compound	space group	method	mean free path of conduction electrons at 300 K limited by lattice vibrations alone [nm]	ρph(300 K) [μΩ cm]
Fe5Ir	Cmmm, #65	phonons alone in PBEsol, with the spins held in order, at 300 K	7.4	11.42